Simulation summary

[r²SCAN+SOC] monoclinic AgSbCl4 (No. 15): valence spin splitting = 0.00 meV, valence spin splitting coefficient α = 0.00 eV Å, conduction spin splitting = 0.00 meV, conduction spin splitting coefficient α = 0.00 eV Å
[r²SCAN+SOC] C30H40Br2O2S2 (P-1): valence spin splitting = 0.00 meV, valence spin splitting coefficient α = 0.00 eV Å, conduction spin splitting = 0.00 meV, conduction spin splitting coefficient α = 0.00 eV Å
[r²SCAN+SOC] orthorhombic La2(CN2)NI (No. 65): valence spin splitting = 0.00 meV, valence spin splitting coefficient α = 0.00 eV Å, conduction spin splitting = 0.00 meV, conduction spin splitting coefficient α = 0.00 eV Å
[r²SCAN+SOC] monoclinic yttrium silver tin sulfide YAgSnS3 (No. 11): valence spin splitting = 0.00 meV, valence spin splitting coefficient α = 0.00 eV Å, conduction spin splitting = 0.00 meV, conduction spin splitting coefficient α = 0.00 eV Å
[r²SCAN+SOC] monoclinic sodium titanium fluoride Na3TiF7 (No. 8): valence spin splitting = 0.00 meV, conduction spin splitting = 3 meV
[r²SCAN+SOC] tetragonal thallium yttrium vanadium oxide TlYV2O8 (No. 119): valence spin splitting = 0.00 meV, conduction spin splitting = 0.00 meV
[r²SCAN+SOC] monoclinic NaLiAl4Si2O10(OH)2 (No. 5): valence spin splitting = 1 meV, conduction spin splitting = 0.00 meV
[r²SCAN+SOC] triclinic La2Te5O13 (No. 2): valence spin splitting = 0.00 meV, valence spin splitting coefficient α = 0.00 eV Å, conduction spin splitting = 0.00 meV, conduction spin splitting coefficient α = 0.00 eV Å
[r²SCAN+SOC] tetragonal LaTaN2S (No. 99): valence spin splitting = 0.00 meV, conduction spin splitting = 84 meV, conduction spin splitting coefficient α = 0.46 eV Å
[r²SCAN+SOC] monoclinic SnTe2Se6 (No. 12): valence spin splitting = 0.00 meV, valence spin splitting coefficient α = 0.00 eV Å, conduction spin splitting = 0.00 meV, conduction spin splitting coefficient α = 0.00 eV Å
[r²SCAN+SOC] monoclinic rubidium strontium niobium phosphide Rb5SrNbP4 (No. 9): valence spin splitting = 0.00 meV, conduction spin splitting = 3 meV
[r²SCAN+SOC] orthorhombic La2YSbO7 (No. 74): valence spin splitting = 0.00 meV, valence spin splitting coefficient α = 0.00 eV Å, conduction spin splitting = 0.00 meV, conduction spin splitting coefficient α = 0.00 eV Å
[r²SCAN+SOC] monoclinic thallium mercury telluride Tl2Hg3Te4 (No. 15): valence spin splitting = 0.00 meV, valence spin splitting coefficient α = 0.00 eV Å, conduction spin splitting = 0.00 meV, conduction spin splitting coefficient α = 0.00 eV Å
[r²SCAN+SOC] HgIn4I2Cl2 (C2/m): valence spin splitting = 0.00 meV, valence spin splitting coefficient α = 0.00 eV Å, conduction spin splitting = 0.00 meV, conduction spin splitting coefficient α = 0.00 eV Å
[r²SCAN+SOC] monoclinic sodium magnesium hydride Na4MgH6 (No. 9): valence spin splitting = 0.00 meV, conduction spin splitting = 0.00 meV
[r²SCAN+SOC] rhombohedral Ag3WO3F3 (No. 146): valence spin splitting = 72 meV, conduction spin splitting = 0.00 meV
[r²SCAN+SOC] rhombohedral potassium lanthanum hafnium selenide K3La3HfSe8 (No. 166): valence spin splitting = 0.00 meV, valence spin splitting coefficient α = 0.00 eV Å, conduction spin splitting = 0.00 meV, conduction spin splitting coefficient α = 0.00 eV Å
[r²SCAN+SOC] orthorhombic strontium lanthanum silver telluride SrLaAgTe3 (No. 63): valence spin splitting = 0.00 meV, valence spin splitting coefficient α = 0.00 eV Å, conduction spin splitting = 0.00 meV, conduction spin splitting coefficient α = 0.00 eV Å
[r²SCAN+SOC] Fr2TlNbO4 (I-4): valence spin splitting = 36 meV, conduction spin splitting = 5 meV
[r²SCAN+SOC] CaLa2Se4 (Fd-3m): valence spin splitting = 0.00 meV, valence spin splitting coefficient α = 0.00 eV Å, conduction spin splitting = 0.00 meV, conduction spin splitting coefficient α = 0.00 eV Å
[r²SCAN+SOC] CdBrCl (P3m1): valence spin splitting = 0.00 meV, conduction spin splitting = 0.00 meV, conduction spin splitting coefficient α = 0.14 eV Å
[r²SCAN+SOC] monoclinic (ClF)(Cl2)2 (No. 8): valence spin splitting = 0.00 meV, conduction spin splitting = 0.00 meV
[r²SCAN+SOC] monoclinic InSCl (No. 14): valence spin splitting = 0.00 meV, valence spin splitting coefficient α = 0.00 eV Å, conduction spin splitting = 0.00 meV, conduction spin splitting coefficient α = 0.00 eV Å
[r²SCAN+SOC] triclinic bismuth selenide BiSe2 (No. 1): valence spin splitting = 83 meV, conduction spin splitting = 650 meV